Calculated properties

Within HSE06 hybrid DFT, a vacant Hf site complexed with substitutional Si on the Hf site in ferroelectric orthorhombic HfO2 (remark: the host may rearrange around Si_Hf–v_Hf(-2); v_Hf can rearrange into a lower defect) is found to have a binding energy Eb ((Si(Hf)-Va(Hf))²⁻ formed from Si(Hf)⁰ + Va(Hf)²⁻, > 0 is attractive) of 1.24 eV.